DFT-r2SCAN predicts that cubic Cr2WTa in Fm-3m has an intraband plasma frequency of 6.18 eV, an rms Fermi velocity ⟨v_F²⟩^(1/2) of 6.00 ×10⁵ m/s and a ρλ of 8.19 ×10⁻¹⁶ Ω m².
r2SCAN+U predicts that tetragonal V3O7 in I4/mmm has an intraband plasma frequency of 1.70 eV, an rms Fermi velocity ⟨v_F²⟩^(1/2) of 4.37 ×10⁵ m/s, a ρλ of 75.3 ×10⁻¹⁶ Ω m², a smallest principal plasma frequency of 0.14 eV, an ωp,max of 2.93 eV and a ρ × λ (best axis) of 25.2 ×10⁻¹⁶ Ω m².
DFT-r2SCAN gives orthorhombic ZnGe2P in Pmm2 an intraband plasma frequency of 3.58 eV, an rms Fermi velocity ⟨v_F²⟩^(1/2) of 7.86 ×10⁵ m/s, a ρλ of 32.0 ×10⁻¹⁶ Ω m², a smallest principal plasma frequency of 2.03 eV, an ωp,max of 5.45 eV and a ρ × λ (best axis) of 15.7 ×10⁻¹⁶ Ω m².
r2SCAN+U gives orthorhombic TaZrCr2O8 in Cmmm an ε″ (interband, 3 eV) of 0.79 and an ε″ (interband, 5 eV) of 6.6.
r2SCAN shifted to the HSE06 gap predicts that monoclinic KVO2(SeO4)·3H2O in P2_1 has a refractive index in the long-wavelength limit of 1.70, an ε∞ of 2.88, an index of refraction at 589 nm of 1.73, a zero-frequency electronic birefringence Δn(0) of 0.117, a 589 nm birefringence of 0.127 and a constringence of 34.
DFT-r2SCAN gives tetragonal Ni8Sb in I4/mmm a hyperbolic window width of 0.00 eV and an average interband contribution to Im(ε) in the 800–2500 nm range of 45.
DFT-r2SCAN gives cubic RhMnMoSi in F-43m a bulk modulus B of 214 GPa.
DFT-r2SCAN gives hexagonal InTa2B in P6_3/mmc a computed SOC-corrected band gap of 0.00 eV.
DFT-r2SCAN predicts that triclinic AlAu4Cu5 in P-1 has a reflectance at 450 nm of 49 %, a reflectance at 550 nm of 62 %, a reflectance at 633 nm of 78 % and a reflectance at 650 nm of 82 %.
r2SCAN+rVV10 predicts that CsSb in P212121 has an electron DOS effective mass of 0.56 mₑ, a Nc at 300 K of 1e+19 cm^-3, an energy separation to the next conduction band of 0.35 eV, a mh* of 0.98 mₑ, a density-of-states mass md* for holes of 2.2 mₑ and a valence band effective density of states Nv at 300 K of 7.9e+19 cm^-3.
r2SCAN shifted to the HSE06 gap gives Ga2TiO5 in C2/c a principal index of refraction at λ = 589 nm with vibration direction 16° from c of 2.10, a refractive index for 589 nm light polarised at an angle of 37° to the a-axis of 2.18 and an index of refraction along b at a wavelength of 589 nm of 2.23.
DFT-r2SCAN predicts that orthorhombic Ag3PdSr2 in Pmm2 has a shear modulus of 17.2 GPa, an E of 45.9 GPa, a Poisson's coefficient ν of 0.34, a volumetric mass density of 6.49 g cm⁻³, a B of 42.1 GPa and a Ranganathan–Ostoja-Starzewski anisotropy index of 0.51.
r2SCAN+rVV10 shifted to the HSE06 gap predicts that monoclinic Na2H2P2O7·6H2O in C2/c has an index of refraction for c-polarized light (589 nm) of 1.48, an index of refraction along b at a wavelength of 589 nm of 1.49 and a refractive index n at 589 nm for polarisation normal to (100) of 1.50. Experiment gives Na2H2P2O7(H2O)6 (monoclinic) a refractive index of 1.4645 (single listed value). Experiment gives Na2H2P2O7(H2O)6 (phase not stated) a refractive index of 1.4645 (at 589 nm, anisotropic crystal).
DFT-HSE06 gives orthorhombic InCs3As2 in Ibam a computed smallest valence-to-conduction band separation at the same k-point of 1.20 eV and a computed SOC-corrected band gap of 1.17 eV.
DFT-r2SCAN gives orthorhombic AlInMgS4 in Imma a minimum Al–S interatomic distance of 2.27 Å, a minimum Mg–S interatomic distance of 2.57 Å and a minimum In–S interatomic distance of 2.60 Å.
r2SCAN+U gives Ag2CrO2 in P-3m1 a PDOS(EF) of silver 4d orbitals per eV per atom of Ag of 0.051, a PDOS(EF) of chromium 3d orbitals per eV per atom of Cr of 0.61 and a PDOS(EF) of oxygen 2p orbitals per eV per atom of O of 0.24.